DFT results

| crystal | method | remark | thermochemical threshold energy at 0 K [eV] |
|---|---|---|---|
| electron-impact cracking of WI$_6$ gas to WI$_5$⁺ + I + 2e⁻ | PBE0-D3(BJ)//ωB97X-D3(BJ) | not checked against measurements; a ground state's spin is unsure; the neutral has a lower form | 8.63 |